Computed values

According to r2SCAN, Pb substituting for Mg in Sr2Mg2SiGe (space group P4mm) (1 in 8) has a cell parameter a of 4.578 Å, a cell parameter along the c axis of 7.593 Å, an average bond length at the dopant site (4 nearest neighbors) of 2.958 Å and a relative change in volume per atom of 2.045 %.

According to r2SCAN, the point defect Ag_Ni in rhombohedral Ni6Ca2GeC (space group No. 166) (substituted fraction x = 1/24) has an energy of substitution of 1.10 eV.

At the r2SCAN level, hexagonal Ir6CrMn (space group No. 187) shows a bulk modulus B_0 of 285 GPa.

At the SevenNet-0 (machine-learned potential) level, Ag2HgSnS4 (space group Pmn21) shows a formation energy per atom of -0.24 eV per atom.

At the PET-OMat-S (machine-learned potential) level, monoclinic AgPd3Fe (space group No. 12) (remark: doubtful: the cells may differ in a second way, such as a distortion that only some of them made, so their differences needn't come from the stated change) shows a formation energy per atom of -0.06 eV per atom.

At the r2SCAN level, a (010) thin film of Pt5Mo (approx. thickness 12 Å, Ni instead of the outermost Pt) shows a vacuum work function of 4.50 eV.

At the r2SCAN level, the (100) surface of CsAgBiCl6 (space group C2) (10.7 Å film) shows a surface energy per unit area of 0.12 J m⁻².

According to TASK, monoclinic EuRbAsS3 (space group No. 14) has a largest atomic spin magnetic moment of 6.583 μB.